Computed values

gas-phase electron-impact dissociative ionization Ru(CO)2(PF3) + e⁻ → PF3⁺ + Ru(CO)2 + 2e⁻; ωB97M-V//ωB97X-D3(BJ) (remark: not checked against measurements); thermodynamic threshold energy at 0 K: 12.93 eV
Br⁻ production by DEA to gas-phase GaOBr with GaO as the neutral fragment; CCSD(T)//ωB97X-D3(BJ) (remark: not checked against measurements); thermodynamic threshold energy at 0 K: -0.07 eV
Y(SiH3)Cl + Cl⁺ + 2e⁻ channel in the electron ionization of gas-phase Y(SiH3)Cl2; r²SCAN-D4//ωB97X-D3(BJ) (remark: not checked against measurements); thermodynamic threshold energy at 0 K: 18.38 eV
gas-phase ion-pair formation e⁻ + ZrCpH3 → ZrCpH2⁺ + H⁻ + e⁻; PBE0-D3(BJ)//ωB97X-D3(BJ) (remark: not checked against measurements); thermodynamic threshold energy at 0 K: 8.62 eV
gas-phase dissociative ionization e⁻ + GaMe2(NHtBu) → GaMe(NHtBu)⁺ + CH3 + 2 e⁻; PBE0-D3(BJ)//ωB97X-D3(BJ) (remark: not checked against measurements); thermodynamic threshold energy at 0 K: 8.96 eV
neutral H loss channel in DEA to gaseous InH(NH3) leaving In(NH3)⁻ as a loosely bound complex; PBE0-D3(BJ)//ωB97X-D3(BJ) (remark: not checked against measurements); thermodynamic threshold energy at 0 K: 2.22 eV
Cl⁻ production by DEA to gas-phase SiClI with SiI as the neutral fragment; r²SCAN-D4//ωB97X-D3(BJ) (remark: not checked against measurements); thermodynamic threshold energy at 0 K: 0.71 eV
gas-phase dissociative electron attachment e⁻ + GaH3(NCMe) → GaH2(NCMe)⁻ (as loosely held pieces) + H, NCMe: acetonitrile; CCSD(T)//ωB97X-D3(BJ) (remark: not checked against measurements); thermodynamic threshold energy at 0 K: 2.35 eV
the gas-phase dissociative ionization e⁻ + SiF4(thf) → SiF3(thf)⁺ + F + 2 e⁻, thf: tetrahydrofuran; PBE0-D3(BJ)//ωB97X-D3(BJ) (remark: not checked against measurements); thermodynamic threshold energy at 0 K: 11.67 eV
the gas-phase dissociative electron attachment e⁻ + GeCl2(CO) → GeCl(CO)⁻ + Cl; B2GP-PLYP-D3(BJ)//ωB97X-D3(BJ) (remark: not checked against measurements); thermodynamic threshold energy at 0 K: 2.22 eV
gas-phase ion-pair formation e⁻ + CH2=C=O → CH2C⁺ + O⁻ + e⁻, parent molecule: ketene; CCSD(T)//ωB97X-D3(BJ) (remark: not checked against measurements); thermodynamic threshold energy at 0 K: 17.12 eV
gas-phase dissociative ionization e⁻ + Ta(O)Me3 → TaMe3⁺ + O + 2 e⁻; CCSD(T)//ωB97X-D3(BJ) (remark: not checked against measurements); thermodynamic threshold energy at 0 K: 15.00 eV